*HCHO → *HCO + *H on CH<sub>2</sub>CHCH<sub>2</sub>*-precovered Ir(111), 2.9 CH<sub>2</sub>CHCH<sub>2</sub>* nm⁻², 1.03 nm² of surface per periodic cell; optB88-vdW//rev-vdW-DF2 (remark: the same calculation in rev-vdW-DF2 missed its lab check on clean surfaces' barriers; the saddle is mainly another motion than the bond's breaking); activation barrier relative to the adsorbed reactant 0.15 eV; reverse activation energy relative to the separately adsorbed products 0.74 eV
elementary step H<sub>2</sub>* → 2 H* on the Al-terminated (110) surface of Al<sub>3</sub>Ta bearing 15.8 preadsorbed Ta per nm², 1.4 nm² of surface per periodic cell; rev-vdW-DF2 (remark: this method missed its lab check on clean surfaces' barriers; an adsorbed state may be short-lived; it may split as it lands); activation barrier relative to the adsorbed reactant 0.02 eV
Al(C<sub>2</sub>H<sub>5</sub>)I* → AlI* + C<sub>2</sub>H<sub>5</sub>* step on Al-terminated D0₂₃ ZrAl<sub>3</sub>(110); rev-vdW-DF2 (remark: this method missed its lab check); activation barrier relative to the adsorbed reactant 0.45 eV
the reaction IrF6* → IrF5* + F* on Al/Ir-terminated IrAl(110) precovered with 15.6 Ir per nm², 1.02 nm² cell; optB88-vdW//rev-vdW-DF2 (remark: the same calculation in rev-vdW-DF2 missed its lab check on clean surfaces' barriers; DFT didn't follow the whole path); activation barrier relative to the adsorbed reactant 0.59 eV; transition-state energy relative to the gas-phase reactant -2.14 eV; ΔΔE_TS (covered − clean, each vs. gas phase) 2.53 eV
the reaction SiHCl3* → SiCl3* + H* on Si-terminated NbSi2(10-12) precovered with 13.7 Si per nm², 1.53 nm² cell; optB88-vdW//rev-vdW-DF2 (remark: the same calculation in rev-vdW-DF2 missed its lab check on clean surfaces' barriers; the layer has a lower arrangement that the search missed; the surface itself rearranges); activation barrier relative to the adsorbed reactant 0.66 eV; transition-state energy relative to the gas-phase reactant 0.05 eV
the reaction NiCl2* → NiCl* + Cl* on Ni-terminated δ-Ni2Si(100) (axes b < a < c) precovered with 5.7 I per nm², 1.05 nm² cell; RPBE//rev-vdW-DF2 (remark: it may split as it lands; the barrier may be too low, as DFT didn't follow the whole path); activation barrier relative to the adsorbed reactant 0.82 eV
reaction HF* → F* + H* on Si-terminated IrSi(011) (axes b < a < c) precovered with 10.2 F per nm², 1.57 nm² of surface per periodic cell; RPBE//rev-vdW-DF2 (remark: the surface itself rearranges; the layer rearranges into a lower form than its reference; an adsorbed state may be short-lived; the layer has a lower arrangement that the search missed; counts from the reactant's rearranged layer; the search may have missed a lower arrangement of the layer; may include a further rebuilding of the surface); activation barrier relative to the adsorbed reactant 0.97 eV
C–H bond cleavage of C5H6* to C5H5* and H* over Al-terminated Ni<sub>2</sub>Al<sub>3</sub>(10-11); r2SCAN+rVV10//rev-vdW-DF2 (remark: the same calculation in rev-vdW-DF2 missed its lab check); activation barrier relative to the adsorbed reactant 0.82 eV; transition-state energy relative to the gas-phase reactant -1.31 eV
reaction HfCpCl3* → HfCl3* + (Cp)* on Si-terminated HfSi(210) (axes b < c < a); RPBE//rev-vdW-DF2 (remark: DFT didn't follow the whole path); activation barrier relative to the adsorbed reactant 0.82 eV; transition-state energy relative to the gas-phase reactant 0.35 eV
the reaction CH3CH* → CH3* + CH* on Al/Ru-terminated RuAl(110); r2SCAN+rVV10//rev-vdW-DF2 (remark: the same calculation in rev-vdW-DF2 missed its lab check; the slab's lower magnetic state isn't used); activation barrier relative to the adsorbed reactant 1.06 eV
reaction (Cp)* → CHCHCHCHCH* on Co/Si-terminated CoSi2(110); RPBE//rev-vdW-DF2; activation barrier relative to the adsorbed reactant 0.84 eV
SiC(CH<sub>3</sub>)(NCH<sub>3</sub>)<sub>2</sub>* → Me-amd* + Si* on the Ni(111) surface, Me-amd: N,N'-dimethylacetamidinate; r2SCAN+rVV10//rev-vdW-DF2 (remark: the same calculation in rev-vdW-DF2 missed its lab check; the saddle has no imaginary mode on a rigid slab); activation barrier relative to the adsorbed reactant 0.05 eV
decomposition of MoO<sub>2</sub>Br<sub>2</sub>* to MoO<sub>2</sub>Br* + Br* over silicon-terminated tetragonal MoSi<sub>2</sub>(112) with preadsorbed iodine (5.6 atoms/nm²), 1.24 nm² of surface per periodic cell; optB88-vdW//rev-vdW-DF2 (remark: the same calculation in rev-vdW-DF2 missed its lab check on clean surfaces' barriers; the surface itself rearranges; the layer rearranges into a higher form than its reference, and a lower one may exist; the search may have missed a lower arrangement of the layer); activation barrier relative to the adsorbed reactant 1.23 eV; transition-state energy relative to the gas-phase reactant -1.25 eV; ΔΔE_TS (covered − clean, each vs. gas phase) 1.70 eV
reaction Ru(cymene)(chd)* → Ru(chd)* + cymene* on Ru(10-15) precovered with 0.6 cymene per nm², 1.69 nm² cell, chd: 1,3-cyclohexadiene, cymene: p-cymene; RPBE//rev-vdW-DF2 (remark: an adsorbate's ring lies on the surface, and has nearly left its metal; it may split as it lands; the barrier may be far too high, as the path may not begin at the reactant's lowest pose; the search may have missed a lower arrangement of the layer); activation barrier relative to the adsorbed reactant 0.95 eV
reaction Al(N(CH3)2)2* → Al(N(CH3)2)* + N(CH3)2* on Al/Cu-terminated η2-CuAl(001) (axes b < c < a); RPBE//rev-vdW-DF2 (remark: the barrier may be too low, as DFT didn't follow the whole path); activation barrier relative to the adsorbed reactant 1.12 eV
elementary step CH<sub>3</sub>NH<sub>2</sub>* + * → CH<sub>3</sub>* + NH<sub>2</sub>* on Al-terminated NiAl(100); r2SCAN+rVV10//rev-vdW-DF2 (remark: the same calculation in rev-vdW-DF2 missed its lab check); activation barrier relative to the adsorbed reactant 1.95 eV; transition-state energy relative to the gas-phase reactant 0.35 eV
elementary step SiCl<sub>4</sub>* → SiCl<sub>3</sub>* + Cl* on the Ni/Si-terminated NiSi(111) surface precovered by 1.3 iPr-amd nm⁻², 1.54 nm² cell, iPr-amd: N,N'-diisopropylacetamidinate; optB88-vdW//rev-vdW-DF2 (remark: the same calculation in rev-vdW-DF2 missed its lab check on clean surfaces' barriers; DFT didn't follow the whole path); activation barrier relative to the adsorbed reactant 0.49 eV; transition-state energy relative to the gas-phase reactant -0.16 eV
the reaction AlI* → Al* + I* on Al/Cu-terminated θ-CuAl2(101); rev-vdW-DF2 (remark: this method missed its lab check); activation barrier relative to the adsorbed reactant 0.21 eV; transition-state energy relative to the gas-phase reactant -1.80 eV
*MoO<sub>2</sub>I<sub>2</sub> → *MoOI<sub>2</sub> + *O on NH*-precovered Mo(321), 12.6 NH* nm⁻², 1.11 nm² of surface per periodic cell; rev-vdW-DF2 (remark: this method missed its lab check on clean surfaces' barriers; it may split as it lands; the barrier may be too high, as the path starts above the reactants' lowest state; the layer rearranges into a higher form than its reference, and a lower one may exist); activation barrier relative to the adsorbed reactant 1.04 eV
reaction Ti(CH2)(CH3)Cp2* → Ti(CH3)Cp2* + CH2* on Si-terminated C49-TiSi2(021) (axes a < c < b); r2SCAN+rVV10//rev-vdW-DF2 (remark: the same calculation in rev-vdW-DF2 missed its lab check); activation barrier relative to the adsorbed reactant 0.84 eV
reaction AlCl3* → AlCl2* + Cl* on Al-terminated γ-TiAl(110) precovered with 6.6 I per nm², 1.37 nm² of surface per periodic cell; optB88-vdW//rev-vdW-DF2 (remark: the same calculation in rev-vdW-DF2 missed its lab check on clean surfaces' barriers; the surface itself rearranges; the barrier may be far too high, as the path may not begin at the reactant's lowest pose; may include a further rebuilding of the surface); activation barrier relative to the adsorbed reactant 0.96 eV
O<sub>2</sub>* splitting into 2 O* on Rh(111) precovered with 1.3 hfac per nm², 1.57 nm² cell, hfac: hexafluoroacetylacetonate; r2SCAN+rVV10//rev-vdW-DF2 (remark: the same calculation in rev-vdW-DF2 missed its lab check on clean surfaces' barriers; the slab's lower magnetic state isn't used); activation barrier relative to the adsorbed reactant 0.21 eV; reverse activation energy relative to the separately adsorbed products 3.01 eV
CH<sub>2</sub>CHC* dissociation to CHCHC* + H* on the Ti<sub>5</sub>Si<sub>3</sub>(0001) surface exposing both Si and Ti; optB88-vdW//rev-vdW-DF2 (remark: the same calculation in rev-vdW-DF2 missed its lab check; the program warned about an electronic state); activation barrier relative to the adsorbed reactant 0.83 eV
the reaction CH3CHOH* → CH2CHOH* + H* on Pt(111); r2SCAN+rVV10//rev-vdW-DF2 (remark: the same calculation in rev-vdW-DF2 missed its lab check); activation barrier relative to the adsorbed reactant 0.67 eV
reaction SiH<sub>4</sub>* → SiH<sub>3</sub>* + H* on Si-terminated Mo<sub>3</sub>Si(110) precovered with 3.7 PF<sub>3</sub> per nm², 1.35 nm² of surface per periodic cell; rev-vdW-DF2 (remark: this method missed its lab check on clean surfaces' barriers; the layer rearranges into a higher form than its reference, and a lower one may exist); activation barrier relative to the adsorbed reactant 0.20 eV; reverse activation energy relative to the separately adsorbed products 0.04 eV; transition-state energy relative to the gas-phase reactant -0.82 eV; ΔΔE_TS (covered − clean, each vs. gas phase) 0.38 eV
reaction Si<sub>2</sub>H<sub>6</sub>* → SiH<sub>3</sub>SiH<sub>2</sub>* + H* on Si-terminated TaSi<sub>2</sub>(10-12) precovered with 7.9 CH<sub>3</sub> per nm², 1.53 nm² of surface per periodic cell; RPBE//rev-vdW-DF2 (remark: the surface itself rearranges; an adsorbed state may be short-lived; it may split as it lands; the layer has a lower arrangement that the search missed; the layer rearranges into a higher form than its reference, and a lower one may exist; the barrier may be too low, as DFT didn't follow the whole path; the reactant is unbound in this method, so this means little); activation barrier relative to the adsorbed reactant 1.10 eV
Si<sub>3</sub>H<sub>8</sub>* dissociation to SiH<sub>3</sub>SiHSiH<sub>3</sub>* and H* on the Co/Si-terminated CoSi(100) surface with 13.7 preadsorbed Si atoms per nm², 1.17 nm² of surface per periodic cell; rev-vdW-DF2 (remark: this method missed its lab check on clean surfaces' barriers); activation barrier relative to the adsorbed reactant 0.43 eV; reverse activation energy relative to the separately adsorbed products 1.52 eV; transition-state energy relative to the gas-phase reactant -0.15 eV
the reaction ZrCpCl3* → Zr(cyclo[CCHCHCHCH])Cl3* + H* on Si-terminated ZrSi2(021) (axes c < a < b); r2SCAN+rVV10//rev-vdW-DF2 (remark: the same calculation in rev-vdW-DF2 missed its lab check; the barrier may be too low, as DFT didn't follow the whole path); activation barrier relative to the adsorbed reactant 1.30 eV; transition-state energy relative to the gas-phase reactant -0.24 eV